Simulation summary

Crystal; Space group; Theory; Remark; ΔEf [eV per atom]; experiment
Mo4Ag; I4/m; PBEsol; -; 0.35; -
Be₂Zn₃S₄Se; I4̄m2; PBEsol; -; -0.85; -
ZnAu₂PdY₄; R3̄m; optB86b-vdW; doubtful: it includes the strain energy of another functional's geometry; -0.78; -
Pt2Ni3Si4; P3m1; AM05; doubtful: it includes the strain energy of another functional's geometry; -0.41; -
Be₂HgSeTe₂; C222; MACE-MPA-0 (machine-learned potential); -; -0.14; -
PVO₄; Cmcm; HSE06; -; -2.07; -
AuTa₅; C2/m; HSE06; doubtful: it includes the strain energy of another functional's geometry; -0.07; -
GePtO₄; I4₁md; MACE-MPA-0 (machine-learned potential); -; -1.18; -
BeMgO2; I-42d; HSE06; -; -2.74; -
Cd₂ZnS₂Se; I4mm; vdW-DF3-opt2; doubtful: it includes the strain energy of another functional's geometry; -0.52; -
Al₂Co₂Ge; P3̄m1; WC; doubtful: it includes the strain energy of another functional's geometry; -0.45; -
Cr₃C₂; Cmcm; AM05; doubtful: it includes the strain energy of another functional's geometry; -0.14; Cr3C2 (orthorhombic, Pnma): formation enthalpy = -88.8 kJ/mol (298 K)
Ru2PtNiSi4; Amm2; r2SCAN; -; -0.49; -
ordered Hf₀.₂₅Zr₀.₇₅Co; Pmmm; MACE-MPA-0 (machine-learned potential); -; -0.31; -
Ag₁₂Ni₃CuNb₈; R3̄m; r2SCAN; -; 0.45; -
CaTiRhP2; I-4m2; MACE-MPA-0 (machine-learned potential); -; -1.04; -